Simulation summary

Cs2PbS3SeTh in Pm, no. 6 / r2SCAN / volume: 33.3 Å³/atom
Al3AsSb2 in I-4m2, no. 119, -2.4% (001) biaxial strain / optB86b-vdW / volume: 26.8 Å³/atom